Crystal	Space group	Theory	Shear modulus (Hill average) [GPa]	Young's modulus (Hill average) [GPa]	Elastic constant C11 [GPa]	Elastic constant C12 [GPa]	Elastic constant C13 [GPa]	Elastic constant C33 [GPa]
Sc₄Au₃In	No. 166	PET-MAD-S 1.6 (machine-learned potential)	39.63	104.5	151.3	73.87	61.58	164.1